Simulation summary

sample 2 of the contact of amorphous Mo0.33Si0.67 on silicon with Si replaced by Sn at plane 4, site 1 (4 Si neighbours); r²SCAN (VASP, relaxed, k points: 4, spin orbit: False); E_seg relative to the bulk 0.07 eV; ΔΦ_Bn -0.046 eV; ΔV (doped − undoped) 8.13 Å^3
Si0.5Ge0.5 contacted by an amorphous Ti0.50(Si,Ge)0.50 film incorporating phosphorus on silicon site 2 (adjacent to 1 Ti, 2 Ge and 2 Si, sample 15); r²SCAN (VASP, unrelaxed, k points: 4); E_seg relative to the bulk -0.59 eV; ΔΦ_Bn -0.205 eV
Sb_Si defect at film site 13 of Si/a-Ti0.33Si0.67 interface sample 4 (coordination environment: 5 Ti, 4 Si); HSE06 with spin–orbit coupling; E_seg relative to the bulk 0.77 eV; ΔΦ_Bn -0.110 eV
Al for Ge in plane 1 (site 4, with 3 Ti, 2 Ge and 1 Si as neighbours) at a contact of amorphous Ti0.50(Si,Ge)0.50 on Si0.5Ge0.5, sample 9; r²SCAN (VASP, relaxed); E_seg relative to the bulk -0.45 eV; ΔΦ_Bn 0.171 eV; ΔV (doped − undoped) -1.19 Å^3
C for Ge in the film (site 11, with 6 Ti and 2 Si as neighbours) at a contact of amorphous Ti0.50(Si,Ge)0.50 on Si0.5Ge0.5, sample 10; HSE06 (VASP, unrelaxed, k points: 2); E_seg relative to the bulk -0.1 eV; ΔΦ_Bn 0.000 eV
As for Ge in plane 5 (site 3, with 3 Ge and 1 Si as neighbours) at a contact of amorphous Ti0.50(Si,Ge)0.50 on Si0.5Ge0.5, sample 9; HSE06 with spin–orbit coupling; E_seg relative to the bulk -0.34 eV; ΔΦ_Bn -0.920 eV
sample 5 of the contact of amorphous Ti0.50Si0.50 on silicon with Si replaced by B at plane 4, site 1 (4 Si neighbours); HSE06 with spin–orbit coupling; E_seg relative to the bulk -1.14 eV; ΔΦ_Bn 0.671 eV
S for Si in plane 2 (site 1, with 4 Si as neighbours) at a contact of amorphous Ti0.33Si0.67 on Si, sample 2; HSE06 with spin–orbit coupling; E_seg relative to the bulk -2.11 eV; ΔΦ_Bn -0.630 eV